Computed values

* gaseous OsI3⁺, cation of: osmium triiodide: ωB97M-V//ωB97X-D3(BJ) lowest-energy spin multiplicity 3
* H interstitial near the amorphous HfO2/amorphous InGa3Zn2O8 interface, d = 3.4 Å from interface 2 into a-HfO2, bonding: 1 O (q = +1), 2 Hf (q = -1): DFT-HSE06 (remark: one site in one model; a metastable level; this method missed its lab check) 0/-1 CTL referenced to the VBM of amorphous InGa3Zn2O8 2.03 eV, energy from the 0/-1 transition level up to the amorphous InGa3Zn2O8 CBM 0.83 eV, 0/-1 CTL referenced to the VBM of amorphous HfO2 1.94 eV, energy from the 0/-1 transition level up to the amorphous HfO2 CBM 3.61 eV
* third transition state in the aqueous cleavage of the Si-F bond of Si(OH)2F-F by acid hydrolysis with H3O⁺, 3 further explicit waters, etchant at 1 mol/L, associative path; at this point: Si-F breaks and H transfer: ωB97M-V/SMD//B3LYP-D4 Si-F WBO (bond to leaving group) 0.18, IAO partial charge of the central Si 1.99 e, IAO atomic charge on the departing F atom -0.59 e
* Al(N(CH3)2)2* + RuCl4* → Al(N(CH3)2)2Cl* + RuCl3* on the Al-terminated RuAl(100) surface: harmonic transition-state theory on rev-vdW-DF2 (remark: this method missed its lab check on barriers; a bond is so stretched that an adsorbate may be little more than its pieces; close to its periodic image, so may depend on the cell's size) common logarithm of the rate constant of the back reaction in s⁻¹ per site, at 300 °C and unit coverages 4.8
* carbon as an impurity at the asymmetrical 70° (10 -6 -4 1)//(8 -6 -2 -9) boundary in h.c.p. ruthenium, lowest-energy solute arrangement identified, 1.99 per nm²: RPBE (remark: not checked against measurements; the solute changed the boundary's structure; a lower structure may exist) Ē_seg per solute atom from the most stable bulk Ru site, negative if bound -1.38 eV
* bulk SiGe (F-43m) in which 1.56% of the germanium sites are occupied by bismuth (impurity density 3.7×10²⁰ cm⁻³), ordered alloy, neutral dopants in a periodic supercell, undoped r2SCAN lattice parameters, without SOC: HSE06 on r2SCAN geometries (remark: this method missed its lab check) calculated energy gap change due to doping, between the band edges of host character -0.042 eV
* Ba2Cu3P4 in Ibam, No. 72, structure optimized with r2SCAN, axes chosen so that b > a > c: PBEsol + Boltzmann transport with a constant relaxation time (remark: the same calculation in r2SCAN missed its lab check on Hall coefficients for a constant mean free path) normal Hall coefficient at 295 K (low field along a, negative for n-type conduction) 7.01 ×10⁻¹⁰ m³/C, ordinary low-field Hall coefficient RH for B ∥ b at 295 K (negative for electrons) 9.58 ×10⁻¹⁰ m³/C, ordinary part of the weak-field Hall coefficient at 295 K for H//c (RH < 0 if electron-like) 9.45 ×10⁻¹⁰ m³/C, orientation-averaged normal Hall coefficient at 295 K (low field, negative for n-type conduction) 8.68 ×10⁻¹⁰ m³/C
* 3-layer stack of H-MoTe2 in AbA BcB CaC stacking, site letters run upward through the stack, cations lowercase and anions uppercase: optB86b-vdW (remark: not checked against measurements) in-plane lattice constant held at the single-layer value 3.518 angstrom, binding energy per interface between layers 24.83 meV/Å², electrostatic potential difference (vacuum above minus vacuum below) -113.5 mV, out-of-plane 2D polarisation (positive upwards) -1.005 pC/m
* amorphous In-Ga-Zn oxide (In:Ga:Zn = 5:1:6), O atom (bonded to 1 Ga and 3 Zn; 3.48 Å from the defect) at interstitial H (charge +1; as a hydroxyl; nearest metals Zn at 2.3 Å, Zn at 2.5 Å, In at 2.5 Å, In at 2.7 Å and In at 2.9 Å): LAK on r2SCAN geometries (remark: such values missed their lab check; a learned potential made the glass) NQCC C_Q for ¹⁷O -3.10 MHz
* hydrogen-terminated Si(110) surface, reaction Si2H6(g) + H* → SiH3* + SiH4(g) (exchange with a surface group; the molecule's Si atom gives one of its own H atoms to the leaving group, and takes the surface's) at a surface Si atom, surface cell area 1.25 nm²: transition-state theory on ωB97M-V//r2SCAN+rVV10 with a CCSD(T) cluster correction (remark: not checked against measurements) log10 r (r in s⁻¹ per free site), from the gas phase at 1 Torr and 400 °C -10.0, log10 r (r in s⁻¹ per free site), from the gas phase at 1 Torr and 600 °C -7.0, log10 r (r in s⁻¹ per free site), from the gas phase at 1 Torr and 800 °C -5.0, log10 r (r in s⁻¹ per free site), from the gas phase at 1 Torr and 1000 °C -3.6, log k (base 10, s⁻¹) referenced to the adsorbed state, T = 400 °C -2.2, log k (base 10, s⁻¹) referenced to the adsorbed state, T = 600 °C 1.1
* gaseous VO(OH), name: hydroxooxovanadium: ωB97X-D3(BJ) harmonic wavenumber of normal mode 1 of 6 in order of increasing frequency 104 cm^-1, harmonic wavenumber of normal mode 2 of 6 in order of increasing frequency 419 cm^-1, harmonic wavenumber of normal mode 3 of 6 in order of increasing frequency 441 cm^-1, harmonic wavenumber of normal mode 4 of 6 in order of increasing frequency 694 cm^-1, harmonic wavenumber of normal mode 5 of 6 in order of increasing frequency 1078 cm^-1, harmonic wavenumber of normal mode 6 of 6 in order of increasing frequency 4004 cm^-1
* ordered Hf0.5Zr0.5O2 in P21, No. 4, Ti substituting for Hf (TiHf), ordered alloy: r2SCAN with HSE06 band edges (remark: less sure for a partly filled d or f shell; the carriers may be the host's own; a charge may not be stable; the host's gap may be too narrow; this method missed its lab check) ε(2+/0) − Ev 0.82 eV, Ec − ε(2+/0) 4.89 eV
* Cd-doped (11-21)[1-100] symmetric tilt GB in hcp Ti, areal solute density 1/0.74 nm⁻²: DFT-r2SCAN (remark: not checked against measurements; the host has moments that may be an artifact) FS segregation energy with the solute in its most stable site on either fracture surface, substitutional site in bulk Ti as zero (negative = bound) -1.17 eV
* gas-phase reaction Ru(EtCp)Et(CO)2 → RuEt(CO)2 + EtCp: a collision-limit estimate on PBE0-D3(BJ) (remark: not checked against measurements) log10 of the upper limit to the high-pressure-limit rate constant (s⁻¹) at 200 °C -17.8, log10 of the upper limit to the high-pressure-limit rate constant (s⁻¹) at 300 °C -11.0, log10 of the upper limit to the high-pressure-limit rate constant (s⁻¹) at 400 °C -6.2
* a-InGaZnO (In:Ga:Zn = 3:1:2), O atom (bonded to 2 In, 1 Ga and 1 Zn; 3.35 Å from the defect) at interstitial H (charge +1; as a hydroxyl; nearest metals Zn at 2.3 Å, Zn at 2.5 Å, Zn at 2.5 Å, In at 2.6 Å and In at 2.7 Å): DFT-r2SCAN (remark: not checked against measurements; a learned potential made the glass; without the cell's charged background, about 0.2 eV higher per unit of positive charge; with the core hole its sign may differ) initial-state O 1s core-level binding energy shift relative to the O average in the defect-free film 0.03 eV, initial-state contribution to the O 1s binding energy shift, referenced to the same atom with no defect present 0.05 eV
* pristine (100) surface of TiN, reaction [C5H7O2]* + Mo(PhEt)2 → [C5H7O2]Mo(PhEt)* + PhEt (Mo(PhEt)2 = bis(ethylbenzene)molybdenum) at a full inhibitor layer of acetylacetone (enol) (bound by Hacac → C5H7O2* + ½ H2; 3.4 per nm²), less one molecule per cell,, 1.78 nm² surface unit cell: r2SCAN+rVV10 (remark: not checked against measurements) energy change of reaction from isolated reactants to adsorbed products 0.21 eV, net reaction energy with reactants and products at infinite separation 0.65 eV